slab model of the monoclinic HfO$_2$ (001) surface (P21/c, free-standing, 5 cation layers), bare by r2SCAN+rVV10 (remark: not checked against measurements; the k-mesh can miss a band edge) -> mean ionization potential (IP) of the top and bottom surfaces 7.39 eV, EA (average of both surfaces) 3.21 eV, calculated band-gap energy (counting any surface states) 4.2 eV
amorphous Al$_2$O$_3$ with 7.2 OH per 100 Å² of surface, reaction [C5H7O2]* + MoOF4 → F* + [C5H7O2]MoOF3* at a full inhibitor layer of acetylacetone (enol) (bound by Hacac + OH* → C5H7O2* + H2O; 3.6 per nm²), less one molecule per cell,, 1.11 nm² cell, gas at 10 Pa by transition-state theory on HSE06-D3(BJ)//r2SCAN+rVV10 (remark: not checked against measurements; one patch of a glass that a learned potential made; the slab has a lower form; with estimated vibrations) -> log10 of the rate constant from the adsorbed state in s⁻¹ at 400 °C -1.9
reaction Ir(acac)3(g) + 69/2 O3(g) → Ir(s) + 15 CO2(g) + 69/2 O2(g) + 21/2 H2O(g), acac: acetylacetonate by r2SCAN+rVV10//rev-vdW-DF2 (remark: this method missed its lab check, putting depositions too far uphill) -> ΔE$_{el}$ for the reaction -132.42 eV, ΔG$_{rxn}$ (200 °C, each gas at 1 bar) -149.04 eV, ΔG$_{rxn}$ (300 °C, each gas at 1 bar) -152.58 eV, ΔG$_{rxn}$ (400 °C, each gas at 1 bar) -156.03 eV
single Bi atom on freestanding 1T-HfSe$_2$ monolayer with two Se vacancies at nearest sites on opposite faces by RPBE on r2SCAN+rVV10 geometries (remark: the same calculation in r2SCAN+rVV10 missed its lab check; may not be converged; the empty opening is metastable) -> depth of the deepest binding site below the free-atom energy (positive if bound) 2.81 eV, saddle-point energy for passing through, measured from the free-atom limit -1.26 eV, lowest-energy-site energy with respect to an adatom on the pristine monolayer -2.80 eV, energy difference between the penetration transition state and an adatom on the pristine sheet, positive if the transition state is higher -1.25 eV
Ge (germanium) in Fd$\bar{3}$m, no. 227, in tension along [111], other stresses relaxed by r2SCAN (remark: not checked against measurements) -> engineering tensile strain at peak stress 17.5 %
amorphous Ta$_2$O$_5$ with 4.7 OH per 100 Å² of surface, reaction O-H* + MoCl5 → O-MoCl4* + HCl, 1.27 nm² cell by r2SCAN+rVV10 (remark: this method missed its lab check on barriers; a higher saddle may lie on the way; includes a surface proton's move; one patch of a glass that a learned potential made; other bonds change too; the slab has a lower form) -> barrier height measured from the adsorbed state 0.40 eV
a-InGaZnO$_4$ functionalized with OH at 6.9 groups/nm², surface In atom (bonded to 4 O, and to I of the adsorbate; 0.7 Å below the adsorbate-free surface's top heavy atom) beside reacted SiH2I2 (split into SiH2 (on O), I (on Zn) and I (on In)), coverage 0.86 per nm² by r2SCAN ΔSCF on r2SCAN+rVV10 geometries (remark: its lab check passed, but had no case like this; one small patch, and a learned potential made the glass; the surface is metastable, as it has a lower form; other products may be lower) -> ΔE$_B$(In 3d5/2) relative to the substrate line 0.75 eV, initial-state contribution to the In 3d5/2 core-level shift relative to the substrate peak 0.65 eV, In 3d5/2 core-level shift from the substrate line (final-state part only) 0.10 eV
the aqueous cleavage of the Ga-P bond of Ga(OH)2(H2O)-PH2 (a cluster model of GaP) by OH⁻, 4 further explicit waters, etchant at 1 mol/L, hydrolysis by LC-ωPBE-D3(BJ)/SMD//B3LYP-D4 (remark: this method missed its lab check; the vibrations don't confirm a saddle; includes the metal's uptake of water; the metal may hold too few waters) -> Gibbs free energy change from the isolated reactants to the first transition state, where the gallium–oxygen bond forms and the gallium–phosphorus bond breaks, at 25 °C 41.7 kJ mol⁻¹
removal of NH$_3$ from gaseous ZnCl$_2$(NH$_3$) to leave ZnCl$_2$ by PBE0-D3(BJ)//ωB97X-D3(BJ) (remark: not checked against measurements) -> energy required to break the bond at T = 0 K 0.86 eV
[In(C$_3$H$_2$O$_4$)$_2$(H$_2$O)$_2$]⁻(aq), octahedral, singlet, ligand bound by 4 carboxyl O; ligand, in any protonation state: malonate by ωB97M-V/SMD//B3LYP-D4 with no outer waters (remark: a structure keeps a stray imaginary mode) -> lowest In–O(carboxyl) Wiberg bond index 0.38, In–O(ligand carboxyl) Wiberg bond order (max.) 0.39, In–O(water) Wiberg bond order 0.27
Cl-terminated Si(001)-(2×1) under −3.0% in-plane strain, reaction SiH4(g) + Cl* → H* + SiH3Cl(g) (exchange with a surface group; the two bonds swap partners) at a surface Si atom, 2.22 nm² cell by ωB97M-V//r2SCAN+rVV10 (remark: not checked against measurements) -> ΔE‡ (from the adsorbed state) 1.75 eV, transition-state energy relative to the separated reactants 1.62 eV, backward barrier from the adsorbed products 1.49 eV
Y-substituted wurtzite Al$_{0.75}$Sc$_{0.25}$N (8.33% cation-site substitution), stress-free, one quasi-random Al32Sc12Y4N48 cell by r2SCAN+rVV10 -> mean Bader charge on Al atoms 2.49 e, mean Bader charge on Y atoms 1.96 e, mean Bader charge on Sc atoms 1.88 e, mean Bader charge on N atoms -2.29 e
Al$_3$Sc (scandium trialuminide) in Pm$\bar{3}$m, no. 221, APB on (111), with a shift of 1/2[1-10] by PBEsol on r2SCAN geometries (remark: the same calculation in r2SCAN missed its lab check) -> fault energy per unit area 560 mJ/m²
BBB_ads on rhodium (111) by r2SCAN+rVV10//rev-vdW-DF2 (remark: the same calculation in rev-vdW-DF2 missed its lab check; the slab's lower magnetic state isn't used) -> formation energy referenced to gas-phase BH$_3$ and H$_2$ -4.20 eV
amorphous Ga-Zn oxide (Ga:Zn = 1:1), O atom (bonded to 1 Ga and 2 Zn; to 2 Ga and 2 Zn without the defect; 3.31 Å from the defect) at interstitial H (charge +1; as a hydroxyl; nearest metals Ga at 2.4 Å, Ga at 2.6 Å, Zn at 2.6 Å, Zn at 2.6 Å and Zn at 2.6 Å) by r2SCAN (remark: such values missed their lab check; a learned potential made the glass; includes a lasting rearrangement of the glass) -> ¹⁷O quadrupolar coupling constant C_Q 4.18 MHz, EFG asymmetry parameter η 0.78
Cu (fcc) Σ=3 symmetric tilt GB, GB plane (112), rotation axis [1$\bar{1}$0] by RPBE (remark: the same calculation in r2SCAN missed its lab check) -> GBE (grain boundary energy) 0.533 J m⁻²